Simulation summary

The neutral point defect V_Ta in Ti2TaC2N [P-3m1, #164] (24-atom supercell) was studied in DFT (LDA), where its density of electronic states g(E) within roughly 0.4 eV on either side of the Fermi level equals 0.237 states/eV per atom.